DFT results

HSE06 hybrid DFT run on half-Heusler YNiBi, (110) slab, 9.0 Å thick film finished: E_vac − E_VBM = 3.52 eV
DFT (PBEsol) run on orthorhombic HfScSiGe [Pmn21] finished: density of states N(E) averaged over approximately EF ± 0.4 eV = 0.468 states/eV per atom
DFT (PBE) run on monoclinic GaAlSbAs [Cm] finished: average volume per atom = 26.7 Å3/atom
optB86b-vdW run on trigonal Pb3S2Se [P-3m1], As on the S site (As_S), 1 out of 8 (remark: doubtful: it includes the strain energy of another functional's geometry) finished: energy of substitution = 1.84 eV
r2SCAN meta-GGA run on tetragonal LuSi2NbO8 [I-4m2] finished: formation energy = -3.16 eV atom⁻¹
PET-OMat-S (machine-learned potential) run on monoclinic Si3GeC2 [Cc] finished: G_VRH = 113.0 GPa, Young's modulus (Voigt–Reuss–Hill average) = 269.4 GPa, Hill-averaged Poisson ratio = 0.192, empirically predicted hardness HV = 17.06 GPa, isotropic aggregate VP = 8.918 km/s, polycrystalline transverse sound velocity = 5.506 km/s
DFT (PBE) run on TaNbN2 [P-6m2], neutral N vacancy, 36-atom cell (remark: doubtful) finished: density of states N(E) averaged over approximately EF ± 0.4 eV = 0.193 states/eV per atom
PBE+D3(BJ) run on monoclinic V2TaAsS6 [Cm], freestanding sheet, number of layers: 2 finished: ⟨dNN⟩ = 2.264 Å, separation of the outermost nuclei along the surface normal = 11.06 Å, average interlayer distance d = 6.819 Å
DFT (PBEsol) run on rhombohedral GaAlNP [R3m], (11-20) slab, 10.3 Å thick film finished: E_vac − E_VBM = 4.51 eV
DFT (PBE) run on ZnTe [F-43m], neutral Zn-on-Te antisite, 32-atom cell finished: total magnetic moment per cell = 2 μB, highest spin moment of any atom = 0.190 μB
DFT-LDA run on trigonal CaInAl2As [P3m1], Si on the Al site (Si_Al) (4-fold site), 1 out of 12 (remark: doubtful: it includes the strain energy of another functional's geometry) finished: energy of substitution = 0.50 eV
revTPSS run on ZnSe, (110) thin film, about 8 Å thick, with sulfur in place of the outermost selenium finished: theoretical direct band gap = 2.172 eV
DFT (PBEsol) run on TiNbCo4 [F-43m], neutral Ti-on-Co antisite, 24-atom cell finished: average nearest-neighbor outward relaxation at the defect site = 0.013 Å, largest host-atom relaxation distance = 0.101 Å
HSE06 hybrid DFT run on stannite Cu2HgSnSe4 [I-42m], Mn substituting for Cu, 25% Mn (remark: doubtful: the moment doesn't fit the electron count, so bands are partly filled on this k-mesh) finished: theoretical largest gap near EF = 0.227 eV, theoretical highest occupied to lowest unoccupied eigenvalue gap = 0.000 eV, total magnetic moment per cell = 4.75 μB, highest spin moment of any atom = 4.441 μB; vs experiment: undoped Cu2HgSnSe4 (tetragonal, I-42m): band gap 0.17 eV
DFT (PBEsol) run on triclinic Na2LiNi3O6 [P-1], (001) slab, 6.2 Å thick film finished: highest spin moment of any atom = 0.682 μB
DFT (PBE) run on SnSb2Te4, P on the Te site (P_Te) (6-fold site) in a sheet, 25% P doping finished: unit-cell edge length a = 4.191 Å, separation of the outermost nuclei along the surface normal = 10.68 Å, ⟨dNN⟩ (dopant site, 6-fold coordination) = 2.859 Å, relative variation of the area per atom = -8.035 %
RPBE run on orthorhombic Ni2GeSi [Pmc21] finished: density of states N(E) averaged over approximately EF ± 0.2 eV = 0.275 states/eV per atom
DFT (PBEsol) run on trigonal In2PSb [P3m1], S on the Sb site (S_Sb), 25% S doping finished: unit-cell edge length a = 4.341 Å, length of lattice vector c = 7.135 Å, ⟨dNN⟩ (dopant site, 4-fold coordination) = 2.664 Å, lattice volume change on a per-atom basis = -2.451 %
r2SCAN meta-GGA run on orthorhombic ZrMo2N3 [Cmc21], (010) slab, 7.5 Å thick film finished: E_surf = 1.89 J m⁻²
PBE+D3(BJ) run on orthorhombic AuCuO [Cmme], neutral Au monovacancy (V_Au), supercell size: 24 atoms, reference: pure elements finished: formation energy E_f = -0.26 eV
DFT (PBE) run on KNbH3 [R-3m], under -1% of biaxial strain in the (111) plane (on the ordered crystal's own axes) finished: unit-cell edge length a = 5.578 Å, length of lattice vector c = 6.934 Å
PBE0@PBE run on monoclinic BaSeS [Cc], (010) slab, 4.9 Å thick film finished: conduction band minimum below the vacuum level = 2.82 eV
r2SCAN meta-GGA run on hexagonal Na3P, Ge on the P site (Ge_P), 1 out of 6 finished: total magnetic moment per cell = 1 μB, highest spin moment of any atom = 0.241 μB
r²SCAN+D4 run on rock-salt AlAs [Fm-3m], (001) surface, 13.1 Å film (remark: doubtful) finished: density of states N(E) averaged over approximately EF ± 0.2 eV = 0.342 states/eV per atom
DFT (PBE) run on monoclinic NaHfGa8 [C2/m], (010) slab, 4.5 Å thick film finished: work function φ = 3.84 eV
r2SCAN meta-GGA run on rhombohedral HfTi4N5 [R-3m], O on the N site (O_N) (site 2 of 3), 5% O doping finished: density of states N(E) averaged over approximately EF ± 0.4 eV = 0.387 states/eV per atom
DFT (PBEsol) run on trigonal MgCdAsCl [P3m1], (11-20) slab, 6.6 Å thick film finished: E_vac − E_VBM = 5.07 eV
HSE06@PBE run on 3R-WS2 [R3m] finished: theoretical E_gap = 1.35 eV; vs experiment: optical gap 2.07 eV (3R)
PBEsol+D3(BJ) run on chalcopyrite AgGaS2 [I-42d], neutral Ag monovacancy (V_Ag), supercell size: 32 atoms, reference: pure elements (remark: doubtful: it includes the strain energy of another functional's geometry) finished: formation energy E_f = 1.25 eV
DFT (PBEsol) run on Cu2Al3 [P-3m1] finished: density of states N(E) averaged over approximately EF ± 0.2 eV = 0.282 states/eV per atom
vdW-DF-C09 run on orthorhombic Pd3Ru2PtSi3 [Amm2] (remark: doubtful: it includes the strain energy of another functional's geometry) finished: enthalpy of mixing ΔH_mix from the P-62m end members PdRuSi and PdPtSi = -12.92 meV per atom
r²SCAN+rVV10 run on monoclinic GaAlS3 [Cc], (010) slab, 12.8 Å thick film (remark: doubtful: it includes the strain energy of another functional's geometry) finished: E_surf = 0.68 J m⁻²